Calculations on BaAg2SnSe4 (I222) with r2SCAN+rVV10 yield a distance to the next valence band of 1.76 eV.

Calculations on YHSe (P-6m2) with r2SCAN meta-GGA yield a distance to the next valence band of 0.95 eV.